Calculated properties

With SevenNet-0 (machine-learned potential), we obtain for Cd4Hg4S7Se (Pm) a K0 of 49 GPa.
With PBE, we obtain for RuCoNi2Si8 (R3m) (+0.75% [1-100]/[0001] shear strain) a density of electronic states g(E) within roughly 0.4 eV on either side of the Fermi level of 0.279 states/eV per atom.
With PBE, we obtain for CoNiAl2 (P4/mmm) (-1.2% biaxial strain parallel to (110)) a magnetic moment per atom of 0.11 Bohr magnetons per atom.
With PET-MAD-S 1.6 (machine-learned potential), we obtain for Sr2TiTaO6 (P4/mmm) (+0.75% biaxial strain in the (001) plane) a mean atomic volume of 12.7 Å^3/atom.
Calculations on Ta3Ir2Co6Al (Cm) (at 12 GPa) with r2SCAN yield a mean atomic volume of 12.6 Å^3/atom.
Calculations on La2ScAlO6 (Fm-3m) with PBEsol yield an a-axis lattice constant of 7.782 Å, a density of 6.282 g cm⁻³ and an average nearest-neighbor distance ⟨dNN⟩ of 2.062 Å.
With LDA, we obtain for MgAl7 (R-3m) a mean atomic volume of 16.4 Å^3/atom.
Calculations on ordered Sn0.4Si0.6 (C2/m) with HSE06@PBE yield a theoretical electronic band gap of 0.70 eV.